Calculations on bond cleavage in H2O* to yield OH* and H* on Rh(211) with an acetylacetonate adlayer of 1.7 ligands nm⁻² (1.78 nm² cell, acac: acetylacetonate) with r2SCAN+rVV10//rev-vdW-DF2 (remark: the same calculation in rev-vdW-DF2 missed its lab check on clean surfaces' barriers; any barrier to entering the layer is left out; the slab's lower magnetic state isn't used) yield an E_a,app (from the gas-phase reactant) of -0.07 eV.
Calculations on the reaction Ru(cymene)(tmm)* → Ru(cymene)* + tmm* on Ru(0001) precovered with 7.5 CO per nm² (1.59 nm² cell, cymene: p-cymene, tmm: trimethylenemethane) with rev-vdW-DF2 (remark: this method missed its lab check on clean surfaces' barriers; the path may rise further; any barrier to entering the layer is left out; only an estimate, as no saddle converged) yield an E_a,app (from the gas-phase reactant) of -0.91 eV.